Calculations on Bi2SbTe2S (P-3m1, no. 164) with MACE-MPA-0 (machine-learned potential) yield a lowest optical phonon at the zone centre (negative if imaginary) of 38.50 cm⁻¹. With PBE, we obtain for ordered Mg0.5Zn0.5O (Pmm2, no. 25) a calculated band gap of 2.16 eV. When Mg0.5Zn0.5O (alloy) is measured, the band gap is 4.5 eV (film). Calculations on Mo2SSeTe2 (P-6m2, no. 187) (P-6m2 chemical order, 0% hetero-pairs) with r2SCAN (remark: doubtful: it includes the strain energy of another functional's geometry) yield an energy of formation of -0.54 eV/atom. With PBEsol, we obtain for Hf3Nb3C4 (P3m1, no. 156) (at 8 GPa) a density of states within about 0.2 eV of the Fermi level of 0.540 states/eV per atom. With PBEsol, we obtain for a sheet of ordered Sb2S1.5Se1.5 (in-plane strain: +1%, biaxial) a calculated smallest direct gap of 1.055 eV. With LDA, we obtain for SnAl2HfO6 (R3, no. 146) (remark: doubtful: it includes the strain energy of another functional's geometry) an energy of formation of -3.00 eV/atom. With SevenNet-0 (machine-learned potential), we obtain for CaNaO2 (P4/mmm, no. 123) a shear modulus (Hill average) of 33.67 GPa, a Young's modulus (Hill average) of 87.35 GPa, a highest zone-centre vibration of the computed cell of 406.8 cm⁻¹, a Poisson's ratio (Hill average) of 0.297, a longitudinal speed of sound in a polycrystal of 6.425 km/s and a transverse speed of sound in a polycrystal of 3.452 km/s. With PBEsol, we obtain for Al4PAs3 (Pmm2) (+1% biaxial strain in the (001) plane) a volume of 22.5 Å³/atom. With SevenNet-0 (machine-learned potential), we obtain for GaMgInO4 (R3m, no. 160) an energy of formation of -2.04 eV/atom. With GFN1-xTB (tight binding), we obtain for 2H-SiC (P6_3mc, no. 186) (sheared by +2.25% between the [1-100] and [0001] axes) a hole mass (harmonic mean over directions) of 1.046 m_e, an energy relative to the unstrained cell of 1.919 meV/atom and a shear stress of 2.415 GPa. In experiments on unstrained SiC (4H, P63mc), the hole mass is 1 m_e (300 K). With r2SCAN, we obtain for BeHg3Zn2Se6 (Cm, no. 8) a density of 6.713 g/cm³, a mean distance to the nearest neighbour of 2.441 Å, a lattice constant a of 21.65 Å, a lattice constant b of 4.116 Å, a lattice constant c of 7.144 Å and a β of the conventional cell of 109.2 °. With r2SCAN+rVV10, we obtain for AgSb2AlS5 (P3m1) an energy of formation of -0.47 eV/atom. Calculations on Hf2ZrSe6 (P-31m, no. 162) with r2SCAN+rVV10 (remark: without LO-TO splitting) yield a top optical phonon of 234 cm-1. Calculations on tetragonal PbTiO3 (biaxially strained by -2% in the (110) plane) with mBJ yield a hole mass (harmonic mean over directions) of 0.554 m_e. With PBE, we obtain for ordered Hf0.8Zr0.2N (R-3m, no. 166) (+3% (010) biaxial strain, out-of-plane dimension fixed) a density of states within about 0.2 eV of the Fermi level of 0.326 states/eV per atom. Calculations on alpha-SnCN2H5I3 (Amm2, no. 38) (uniaxial strain ε = +3% along [010]) with HSE06@PBE yield a calculated band gap of 1.27 eV.